{"formula": "Cd3PbSe4", "sg": "R3m, no. 160", "xc": "DFT (LDA)", "V/N [Å^3/atom]": 30}
{"formula": "MgB2GeO6", "sg": "R-3, no. 148", "xc": "DFT-r2SCAN", "hole eff. mass (directional harmonic avg.) [mₑ]": 1.444, "G_VRH [GPa]": 110.0, "E_VRH [GPa]": 272.0, "c11 [GPa]": 422.6, "c12 [GPa]": 113.8}
{"formula": "wurtzite GaN", "sg": "P63mc", "case": "+2.4% uniaxial strain along [1-100]", "xc": "DFT-r2SCAN", "unit-cell parameter a [Å]": 3.241, "c [Å]": 5.172, "volumetric mass density [g/cm³]": 6.006, "average distance from each atom to its closest neighbor [Å]": 1.957, "shortest center-to-vertex distance in the Ga coordination polyhedron [Å]": 1.957, "maximum distance from Ga to its first-shell neighbors [Å]": 1.967, "experiment": "unstrained GaN (wurtzite, P63mc): a = 3.189, c = 5.186 Å (298 K), density 6.1 g/cm³ (300 K)"}
{"formula": "ordered Sc0.5In0.5YN2", "sg": "C2/m, no. 12", "xc": "optB88-vdW", "V/N [Å^3/atom]": 13}
{"formula": "VRhSb", "sg": "F-43m, no. 216", "case": "at 2.5 GPa", "xc": "TM", "V/N [Å^3/atom]": 18}
{"formula": "Cd2GeTe4", "sg": "I-4, no. 82", "xc": "SCAN", "conduction-band effective mass [mₑ]": 0.10}
{"formula": "Mg4PdIn", "sg": "I422", "xc": "DFT-r2SCAN", "N(E) within ~0.2 eV of EF [states/eV per atom]": 0.314}
{"formula": "NaAsSe2", "sg": "R-3m, no. 166", "xc": "DFT-PBEsol", "incompressibility [GPa]": 45}
{"formula": "Cd2Pb2BiAs3", "sg": "C2", "xc": "DFT-PBEsol", "N(E) within ~0.2 eV of EF [states/eV per atom]": 0.117, "G_VRH [GPa]": 14.51, "E_VRH [GPa]": 38.73, "Hill-averaged Poisson ratio": 0.334, "longitudinal sound speed in the polycrystalline material [km/s]": 2.924, "transverse wave speed cT in a polycrystalline solid [km/s]": 1.459}
{"formula": "FeCo2PtN", "sg": "P4/mmm", "xc": "rVV10", "V/N [Å^3/atom]": 11}
{"formula": "PbSn", "sg": "R-3m, no. 166", "xc": "DFT-HSE06", "N(E) within ~0.2 eV of EF [states/eV per atom]": 0.123}
{"formula": "TiMo2Cr", "sg": "P4/mmm", "xc": "rSCAN", "remark": "doubtful: it includes the strain energy of another functional's geometry", "formation energy [eV per atom]": 0.0}
{"formula": "MgCdCu", "sg": "P4/nmm, no. 129", "xc": "HISS+SOC", "N(E) within ~0.2 eV of EF [states/eV per atom]": 0.192}
{"formula": "ordered Sn0.125Si0.875C", "sg": "P-4m2, no. 115", "xc": "DFT-r2SCAN", "unit-cell parameter a [Å]": 3.136, "c [Å]": 17.83, "volumetric mass density [g/cm³]": 3.896, "average distance from each atom to its closest neighbor [Å]": 1.909}
{"formula": "ordered Zn0.5Cd0.5SnP1.5As0.5", "sg": "P1, no. 1", "case": "-1% biaxial strain in the (001) plane", "xc": "DFT-PBEsol", "computed electronic band gap [eV]": 0.3}
{"formula": "Sc3S4", "sg": "I4/mmm, no. 139", "case": "+0.8% biaxial strain in the (100) plane", "xc": "r2SCAN+D3(BJ)", "N(E) within ~0.2 eV of EF [states/eV per atom]": 0.272, "energy difference ΔE with respect to the unstrained lattice [meV/atom]": 1.784, "⟨σ∥⟩ (tension positive) [GPa]": 1.785}
{"formula": "Al4NP2As", "sg": "Pmm2, no. 25", "case": "-0.5% uniaxial strain along [001]", "xc": "DFT (LDA)", "computed electronic band gap [eV]": 0.8}
{"formula": "BaSi2", "sg": "P6/mmm, no. 191", "xc": "M06-SX", "N(E) within ~0.2 eV of EF [states/eV per atom]": 0.416, "average electron speed at the Fermi level [10⁵ m/s]": 9.066}
{"formula": "Cu4BP", "sg": "P4/mmm", "xc": "SevenNet-l3i5 (machine-learned potential)", "formation energy [eV per atom]": 0.1}
{"formula": "Ba2ZnWS6", "sg": "Fm-3m, no. 225", "xc": "PET-MAD-S 1.6 (machine-learned potential)", "remark": "without LO-TO splitting", "ω_max(Γ) [cm-1]": 460}
{"formula": "K2YO6Cl", "sg": "Fm-3m", "xc": "DFT-r2SCAN", "remark": "doubtful: two programs disagree under PBEsol", "computed minimum direct band gap [eV]": 1.441}
{"formula": "weberite-type La3TaO7", "sg": "Cmcm", "case": "-3% uniaxial strain along [010]", "xc": "r2SCAN+SOC", "computed electronic band gap [eV]": 3.8, "experiment": "unstrained La3TaO7 (orthorhombic weberite, Cmcm): band gap 4.6 eV"}
{"formula": "RbLi2SbBr6", "sg": "R-3, no. 148", "case": "-0.8% biaxial strain in the (0001) plane", "xc": "DFT (LDA)", "computed electronic band gap [eV]": 2.9}
{"formula": "Nb3WSn2", "sg": "Amm2", "xc": "DFT-PBEsol", "formation energy [eV per atom]": -0.1}
{"formula": "In2PbGeI4Br2", "sg": "Cm", "xc": "DFT-PBEsol", "remark": "doubtful", "one-third of the trace of the high-frequency dielectric tensor": 7.884, "directionally averaged long-wavelength refractive index": 2.808}
{"formula": "Cs2LiInF6", "sg": "P-3m1", "xc": "DFT-PBEsol", "G_VRH [GPa]": 8.67, "E_VRH [GPa]": 23.14, "c11 [GPa]": 38.35, "c12 [GPa]": 16.23, "c13 [GPa]": 8.61}
{"formula": "ordered Si0.4375Ge0.5625", "sg": "P3m1, no. 156", "xc": "HISS+SOC", "V/N [Å^3/atom]": 21}
{"formula": "CdGeN2", "sg": "I-4m2, no. 119", "xc": "DFT-HSE06", "computed minimum direct band gap [eV]": 1.954, "c11 [GPa]": 72.99, "c12 [GPa]": 15.97, "c13 [GPa]": 60.50, "c33 [GPa]": 183.0, "c44 [GPa]": -29.49}
{"formula": "Zr6PtZn", "sg": "Pm-3, no. 200", "xc": "MACE-MPA-0 (machine-learned potential)", "formation energy [eV per atom]": -0.3}
{"formula": "SrPbSn2O6", "sg": "R3, no. 146", "case": "+1.6% uniaxial strain along [0001]", "xc": "DFT-r2SCAN", "energy difference ΔE with respect to the unstrained lattice [meV/atom]": 0.765, "stress along the uniaxial loading direction (positive for tension) [GPa]": 1.003}
{"formula": "WNb2CN2", "sg": "Amm2, no. 38", "xc": "DFT-r2SCAN", "volumetric mass density [g/cm³]": 10.56, "average distance from each atom to its closest neighbor [Å]": 2.202, "unit-cell parameter a [Å]": 2.859, "cell parameter along the b axis [Å]": 8.836, "c [Å]": 5.102, "average distance from the W site to its 6 nearest neighbors [Å]": 2.188}
{"formula": "Ta2Nb2C3", "sg": "R3m, no. 160", "xc": "optPBE-vdW", "V/N [Å^3/atom]": 13}